Q: What does r²SCAN-D4//ωB97X-D3(BJ) give for the gas-phase dissociative electron attachment e⁻ + CF3CHFCF3 → CF3CHF + CF3⁻ (parent molecule: 1,1,1,2,3,3,3-heptafluoropropane) (remark: not checked against measurements)?
A: The thermochemical threshold energy at 0 K is 2.09 eV.